With r2SCAN, we obtain for Co2AuGe4 (R-3m) a cell volume per atom of 15.4 Å³/atom.